When Hf₆MoAl [I4/mmm, No. 139] is calculated with DFT-r2SCAN, the colour CIELAB (L*) is 79, the colour CIELAB (a*) is 2, the colour CIELAB (b*) is 2 and the colour CIELAB (C*) is 3.
We ran r2SCAN shifted to the HSE06 gap on RbBiBe₂F₈ [R32, No. 155] and found that its refractive index at long wavelengths is 1.49, its electronic permittivity is 2.23, its refractive index at 589 nm is 1.51, its birefringence at long wavelengths is 0.012, its birefringence at 589 nm is 0.012 and its Abbe number is 58.
We ran DFT-r2SCAN on In₂Ga₅Al [P-1, No. 2] and found that its interband ε2 (3 eV) is 9.9 and its interband ε2 (5 eV) is 1.6.
We ran DFT-r2SCAN on SrCuF₄ [I4/mcm, No. 140] and found that its quadrupole coupling size (Cu) is 68.8 MHz, its highest NQR line (Cu) is 34.4 MHz, its field gradient Vzz (F) is 8.70 ×10²¹ V/m² and its field gradient's asymmetry (F) is 0.32.